Computed values

Compound; Space group; Method; Shear modulus (Hill average) [GPa]; Young's modulus (Hill average) [GPa]; Energy of mixing from RhAl2 and NiAl2 in the Fm-3m structure [meV/atom]; Poisson's ratio (Hill average); Longitudinal speed of sound in a polycrystal [km/s]; Transverse speed of sound in a polycrystal [km/s]
NiRhAl4; No. 123; MACE-MPA-0 (machine-learned potential); 42.92; 113.4; 3.692; 0.321; 5.926; 3.045